monoclinic La3BiO6 (space group P21/m, no. 11) | HSE | net magnetization: 0.0 μB per atom
hexagonal Y2O2S | HSE | net magnetization: 0.0 μB per atom
monoclinic Zn2Sb2O7 (space group C2/c, no. 15) | r²SCAN | net magnetization: 0.0 μB per atom
orthorhombic Sc6Co5 (space group Immm, no. 71) | r²SCAN | net magnetization: 0.0 μB per atom